First-principles data

a short-circuited TaN(111)/Hf0.5Zr0.5O2(001)/TaN(111) capacitor with a polar Pca2_1 film and Ta-terminated electrodes (8 cation planes thick, ordered alloy, rock-salt TaN strained to fit the film, abrupt single-domain model, polarization counted from cubic fluorite, with 1/2 H added for each outermost cation at its top interface, polarized toward the top interface) was studied in r2SCAN+rVV10 (remark: not checked against measurements; an electrode reconstructed), where its polarization along the film normal for the mid-film structure at zero electric field, with respect to cubic fluorite equals 53.2 μC/cm2, its displacement field D in the middle of the film equals 53.0 μC/cm2 and its ε_zz at the film center (relative to bulk at the same in-plane lattice) equals -0.1 %.
H atom transfer from adsorbed CH3OH to the Al-terminated NiAl(100) surface, leaving CH2OH* was studied in optB88-vdW//rev-vdW-DF2 (remark: the same calculation in rev-vdW-DF2 missed its lab check), where its activation energy from the adsorbed reactant equals 1.26 eV and its apparent activation energy relative to the gas-phase reactant equals 0.20 eV.
Within r2SCAN ΔSCF, an In atom (with a share of the trapped electrons; neighbours O at 2.09, 2.12, 2.27 and 2.54 Å; nearest metal Zn at 2.54 Å; 5.04 Å from the defect) at interstitial H (charge -1; as a hydroxyl; nearest metals Zn at 2.3 Å, Zn at 2.4 Å, Zn at 2.5 Å, Zn at 2.6 Å and In at 2.8 Å) in amorphous phase of In-Ga-Zn-O with 2:1:3 cation stoichiometry (remark: not checked against measurements; a learned potential made the glass; metals trap two of the electrons, and in HSE06 such forms are almost never as stable as charge +1; includes a lasting rearrangement of the glass; without the cell's charged background, about 0.2 eV higher per unit of positive charge) is found to have a XPS chemical shift ΔE_b of the In 3d level relative to its mean in the defect-free film of -0.49 eV.
Within rev-vdW-DF2, SiH2Cl2(ads) → SiHCl2(ads) + H(ads) on Mo3Si(110) (Si termination, Cl precoverage 8.9 nm⁻²) (1.35 nm² cell) (remark: this method missed its lab check on clean surfaces' barriers; the barrier may be too low, as DFT didn't follow the whole path; it binds differently on the clean surface) is found to have a TS energy shift, covered minus clean surface, gas-referenced of 3.05 eV.
A Nb-for-Ga substitution (Nb_Ga) in monoclinic Ga2O3 (octahedral Ga site, charge +1, 1 unpaired electron) was studied in HSE, where its distance from Nb to each of its 5th through 6th closest O neighbors equals 2.14 angstrom and its radial spring constant between niobium and the 5th to 6th closest oxygen atoms equals 4.3 eV/Å².
Within binary-encounter-Bethe (BEB) theory on G0W0 levels//ωB97X-D3(BJ), gaseous ZnCl(NiPr2) (name: chloro(diisopropylamido)zinc) (remark: not checked against measurements) is found to have a total electron-impact ionization cross section Q_ion(70 eV) of 25.5 Å², a total electron-impact ionization cross section Q_ion(100 eV) of 25.1 Å², a total electron-impact ionization cross section Q_ion(200 eV) of 20.4 Å², a total electron-impact ionization cross section Q_ion(500 eV) of 12.3 Å² and a total electron-impact ionization cross section Q_ion(1000 eV) of 7.61 Å².
The recoil ejection of Ga from the surface of bare amorphous InGaZnO4 (kick along the outward normal to the Ga atom, which has 4 Ga-O bonds to the surface and lies 1.28 Å below the highest atom, 1.16 nm² cell at 0 K) was studied in r²SCAN (remark: not checked against measurements; a learned potential made the glass), where its rigid dissociation energy for loss of neutral Ga (no atoms relaxed) equals 11.96 eV.
Within harmonic transition-state theory on r2SCAN+rVV10//rev-vdW-DF2, MoH2Cp2* → MoH2(Cp)* + (Cp)* on Mo(110) at an O precoverage of 11.4 nm⁻² (1.75 nm² cell) (remark: the same calculation in rev-vdW-DF2 missed its lab check on clean surfaces' barriers; the layer has a lower arrangement that the search missed; the barrier may be far too high, as the path may not begin at the reactant's lowest pose; the saddle has no imaginary mode on a rigid slab; the layer rearranges into a higher form than its reference, and a lower one may exist; may be too fast, as any rise to the separated fragments isn't counted) is found to have a log10(s_r) at 300 °C, with s_r the reactive sticking coefficient without blocking by the layer of 0.0.
Within r²SCAN, an O atom (bonded to 2 Ga and 1 Zn; to 3 Ga and 1 Zn without the defect; 2.88 Å from the defect) at an O vacancy holding one H (charge -1; as H on metal; the missing O was bonded to 3 Ga; nearest metals Ga at 1.6 Å, Ga at 2.1 Å, Ga at 2.2 Å, Zn at 3.2 Å and Ga at 3.6 Å) in amorphous GaZnO_x (Ga/Zn = 5/1) (remark: such values missed their lab check; a learned potential made the glass; metals trap two of the electrons) is found to have a ¹⁷O NMR quadrupolar coupling parameter C_Q of 5.50 MHz and an electric-field-gradient (EFG) asymmetry η of 0.17.
Within HSE06 on r2SCAN+rVV10 geometries, an unsupported 6-cation-layer ZrO2 (100) slab cleaved from the centrosymmetric orthorhombic Pbcn phase (indexed on a 5.0 × 5.6 × 5.2 Å cell, with 1 × (O replaced by 2 F) on each face per 29 Å² cell) (remark: not checked against measurements) is found to have a parent bulk phase energy with the monoclinic (P21/c) bulk set to zero of 112.1 meV per cation.
Within PBEsol on rescaled r2SCAN geometries, a free-standing [110] NW (diameter 0.96 nm) of RuSi [#221] (24 atoms per repeat, as Ru12Si12) (remark: this method missed its lab check on elements' work functions) is found to have a work function Φ of 4.47 eV.
Random substitution of tantalum by silver in Ta [#229] (3.0 per 100 lattice sites) was studied in LDA on PBEsol geometries, where its DOS at E_F equals 1.1 states/(eV atom).
A P–Ga defect pair (P_N–Ga_i) in GaN (net spin 0 μB at charge +3 and 1 μB at charge +2, in a metastable form at charge +3) was studied in DD-r2SCAN (remark: one charge is never the lowest (negative U)), where its offset ΔQ of the potential energy curve minima for charge states +3 and +2 equals 4.63 amu^½ Å and its ΔR_max between charge states +3 and +2 equals 0.35 angstrom.
Within LAK on r2SCAN geometries, an O atom (of a hydroxyl; neighbours Zn at 1.93 Å (which has 4 O), Zn at 1.94 Å (4 O); H at 0.983 Å; 0.98 Å from the defect) at interstitial H (charge +1; as a hydroxyl; nearest metals Zn at 2.4 Å, Ga at 2.5 Å, Zn at 2.5 Å, In at 2.9 Å and In at 3.1 Å) in amorphous In-Ga-Zn oxide (In:Ga:Zn = 3:2:1) (remark: such values missed their lab check; a learned potential made the glass) is found to have a ¹⁷O NMR quadrupolar coupling parameter C_Q of 6.45 MHz and an electric-field-gradient (EFG) asymmetry η of 0.58.
an N vacancy with added H near the Si3N4/Si(001) interface (0.3 Å into the amorphous Si3N4 from interface 1) was studied in HISS (remark: one site in one model; the carrier is trapped on other atoms nearby; the defect moves or rebonds away from this site; includes a wider rearrangement of the stack; its depth differs with its charge; not checked against measurements), where its binding energy of H relative to a free H atom (positive if bound), charge state 0 before and after binding equals 4.71 eV.
Within r2SCAN+rVV10 on rescaled r2SCAN geometries, a S interstitial defect (S_i) in ZrSi2 [#63] (another low site, S takes a site of Si and pushes that atom out, S next to 3 Si and 4 Zr, host Si displaced off the lattice sites, 0.42 Å from the nearest ideal Si site) (remark: not checked against measurements) is found to have an E − E_min, E_min being r2SCAN's most stable S site (3 Si and 4 Zr neighbours, host Si off its ideal sites), without zero-point correction of 0.10 eV.
An O atom (bonded to 1 Ga and 2 Zn at 1.83 to 2.00 Å) in amorphous GaZnO_x (Ga/Zn = 2/1) (defect-free, quenched sample 4) was studied in r2SCAN with semicore states (remark: such values missed their lab check; a learned potential made the glass), where its ¹⁷O NMR quadrupolar coupling parameter C_Q equals -3.58 MHz.
Within GGA-PBEsol, rutile TiO2 with 2 In for Ti and 1 W for Ti in 16 formula units (lowest arrangement found, stress-free, space group P1, the ideal rutile cell's axes a ≤ b) (remark: not checked against measurements; the rutile cell can't hold a distortion that may lower it) is found to have a lattice parameter along the a axis of 4.642 angstrom, a cell length b of 4.655 angstrom, a unit-cell edge length c of 2.990 angstrom, a formula-unit volume of 32.30 Å3 and a maximum deviation from 90° of the angles between lattice vectors of 0.8 deg.
Within r2SCAN ΔSCF on r2SCAN+rVV10 geometries, a C atom (in a molecule with no bond to the surface; bonded to 3 H and C; one of 4 alike) of intact adsorbed SiH2(NEt2)2 on hydroxylated α-Al2O3(0001) (15.3 bridging OH/nm²) (coverage 0.73 per nm²) (remark: not checked against measurements) is found to have a carbon 1s binding-energy shift relative to gas-phase SiH2[N(C2H5)2]2 C bonded to 3 H and C of -0.96 eV, an initial-state part of the C 1s shift (relative to C bonded to 3 H and C in gaseous SiH2(NEt2)2) of -0.13 eV and a final-state (screening) part of the C 1s shift (relative to C bonded to 3 H and C in gaseous SiH2(NEt2)2) of -0.83 eV.
Within r2SCAN+rVV10, a free-standing (100) film of 6 cation layers cut from body-centred tetragonal (P42/mnm) AlN (indexed on a 5.3 × 5.3 × 3.1 Å cell, 2×1 cell, with 3 H2O taken up on each face per 33 Å² cell) (remark: not checked against measurements) is found to have a mean bond length in cation plane 1 from each surface, averaged over both sides of 1.858 angstrom, a mean bond length in cation plane 2 from each surface, averaged over both sides of 1.882 angstrom and a mean bond length in cation plane 3 from each surface, averaged over both sides of 1.882 angstrom.
An As–Zr defect pair (As_Si–Zr_Si) in α-quartz SiO2 (net spin 0 μB at charge +1 and 1 μB at charge 0) was studied in r²SCAN (remark: one charge is never the lowest (negative U); one vibration describes it poorly; such barriers missed their lab check, and real ones can be far lower), where its classical barrier to hole trapping by the defect in charge state 0, from configuration-coordinate curves equals 0.06 eV and its hole capture barrier from Marcus theory (initial charge state 0) equals 0.04 eV.
Within r2SCAN+rVV10, the reaction Zr-O + NH3 → Zr-NH2 + H-O of one molecule with one Zr-O bond in Zr2Al2O7 in non-crystalline form (at one 2.03 Å bond picked for a low transition state and for a low product, with the attacked Zr bonded to 7 O, and the leaving O to 1 Al and 2 Zr at angles of 104° and 129° to the bond) (remark: this method missed its lab check on reaction energies; a learned potential made the glass; other bonds change too; the search is unsure in glasses with a metal; the attacked bond doesn't fully break) is found to have a reaction energy ΔE referenced to the isolated molecule and the bare glass, negative if favorable of 0.57 eV.
Within PBE0-D3(BJ)//ωB97X-D3(BJ), the gas-phase dissociative ionization e⁻ + Cr(CO)5(NH3) → Cr(CO)5⁺ + NH3 + 2 e⁻ (remark: not checked against measurements; the double hybrid and the other functionals disagree; a ground state's spin is unsure) is found to have a minimum energy thermochemically required for the reaction at 0 K of 9.21 eV.
An ordered monolayer of the carboxylic acid C12H24O3 (R-COOH → RCOO* + ½ H2, R = 11-hydroxyundecyl) on (111) face of bare rhodium (4.02 molecules per nm², 1 per cell) was studied in optB88-vdW on rev-vdW-DF2 geometries (remark: not checked against measurements), where its grafting energy per molecule from the vapour onto the ungrafted surface (favourable when negative) equals -2.28 eV.
A Si–H defect pair (Si_B–H_i) in BN [#216] (charge +1, spin 1/2, about C3v symmetry, nucleus: B with 4 N at 1.53 to 1.60 Å and 1 H at 1.60 Å, 1.6 Å from the atom with the most spin, mean of 3 alike) was studied in HSE (remark: this charge is never the stable one; in a test radical the isotropic part was over 25% off the all-electron value), where its isotropic ¹¹B hyperfine coupling constant equals 12.6 MHz and its ¹¹B anisotropic hyperfine constant b (A∥ = a + 2b) equals 1.71 MHz.
Within r²SCAN, an O atom (bonded to 3 Ga and 1 Zn; 2.31 Å from the defect) at an O vacancy holding one H (charge +1; as H on metal; the missing O was bonded to 1 In, 1 Ga and 2 Zn; nearest metals Zn at 1.9 Å, Zn at 1.9 Å, In at 2.2 Å, Ga at 2.5 Å and Ga at 3.6 Å) in amorphous phase of In-Ga-Zn-O with 1:4:1 cation stoichiometry (remark: not checked against measurements; a learned potential made the glass; without the cell's charged background, about 0.2 eV higher per unit of positive charge; with the core hole its sign may differ) is found to have an initial-state oxygen 1s core-electron binding energy minus its mean value in the film without defects of 0.79 eV and an initial-state contribution to the O 1s binding energy shift, referenced to the same atom with no defect present of 0.39 eV.
Within RPBE//rev-vdW-DF2, the reaction SiH3CH3* → CH3* + SiH3* on Si-terminated C54-TiSi2(111) precovered with 3.7 N(CH3)2 per nm² (1.36 nm² cell) (remark: the layer rearranges into a higher form than its reference, and a lower one may exist; it binds differently on the clean surface) is found to have a TS energy shift, covered minus clean surface, gas-referenced of 1.51 eV.
An O atom (bonded to 3 In and 1 Ga at 1.96 to 2.25 Å) in amorphous InGaO_x (In/Ga = 1/1) (defect-free, quenched sample 7) was studied in r2SCAN with semicore states (remark: such values missed their lab check; a learned potential made the glass), where its ¹⁷O NMR quadrupolar coupling parameter C_Q equals -1.78 MHz.
Within r²SCAN, V [#229] (in tension along [100], other stresses relaxed) is found to have a volume change at 1% tensile strain of 0.3 %, a volume change at 2.5% tensile strain of 0.7 % and a volume change at 5% tensile strain of 1.6 %.
Within HSE, a Ti-for-Ga substitution (Ti_Ga) in GaP (charge 0, spin 1/2, about D2 symmetry, nucleus: P with 4 Ga at 2.36 Å, 5.96 Å from the atom with the most spin, mean of 4 alike) is found to have a net spin within the atom's Voronoi cell of -0.002 electrons and a site-projected net spin of p character (PAW sphere) of -0.001 electrons.
Within HISS, a Ge dangling bond with two Ge and one Si back-bond near the SiO2/Si0.25Ge0.75(001) interface, the Si0.25Ge0.75 relaxed (0.5 Å into the Si0.25Ge0.75 from interface 2, total charge 0, reaction: Ge-H + H2O → Ge-OH + H2) (remark: one path at one site in one model; not checked against measurements) is found to have an E_rel of the initial state (ref. charge-neutral passivated site alone and free H2O) of -0.11 eV and a transition-state energy E_TS referenced to the isolated neutral passivated dangling bond and H2O(g) of 2.09 eV.
the reaction Ir(MeCp)(cod)* + H* → Ir(cod)* + MeCpH* on Ir(211) (MeCpH: 1-methylcyclopentadiene, cod: 1,5-cyclooctadiene) was studied in harmonic transition-state theory on optB88-vdW//rev-vdW-DF2 (remark: the same calculation in rev-vdW-DF2 missed its lab check on barriers; an adsorbate's ring lies on the surface, and has nearly left its metal; a much lower path may exist), where its log10 k_fwd (s⁻¹ per site, unit coverages) at 200 °C equals -1.4, its log10 k_fwd (s⁻¹ per site, unit coverages) at 300 °C equals 1.3 and its log10 k_fwd (s⁻¹ per site, unit coverages) at 400 °C equals 3.1.